Task: estimate the r2SCAN+D3(BJ) result for CaGe$_{2}$ (P$\bar{3}$m1, no. 164).
Answer: formation energy -0.55 eV/atom

Task: estimate the DFT (LDA) result for LaIn$_{3}$ (Pm$\bar{3}$m, no. 221).
Answer: volume 25.1 Å³/atom